Computed values

When Ni3N (P6322) is calculated with r²SCAN, the formation energy is 0.03 eV/atom.